Simulation summary

Crystal  Symmetry  Case  Method  Result
skutterudite Co2Ge3S3  R-3  (10-11) surface, ending in GeS2 over Ge  r²SCAN  electron work function 4.72 eV
high-temperature Ru₂Ge₃  -  (102) surface, terminated by Ge over Ge and Ge, from the bulk band edges  r²SCAN  VBM depth below vacuum 4.42 eV